amorphous SiO2 film surface with an areal OH density of 4.1/nm², reaction [C5H8N2]H* + RuO4 → [C5H8N2]ORuO2(OH)* at a full inhibitor layer of 1,3-dimethylimidazol-2-ylidene (bound by IMe + H* → C5H9N2*; 0.7 per nm²), 1.45 nm² cell, gas at 10 Pa by transition-state theory on optB88-vdW//r²SCAN+rVV10 (remark: not checked against measurements; one patch of a glass that a learned potential made; the slab has a lower form; with estimated vibrations) => common logarithm of the net per-site reaction rate in s⁻¹ at 150 °C, competition from other reactions ignored -5.0, common logarithm of the net per-site reaction rate in s⁻¹ at 250 °C, competition from other reactions ignored -4.0, common logarithm of the net per-site reaction rate in s⁻¹ at 350 °C, competition from other reactions ignored -3.3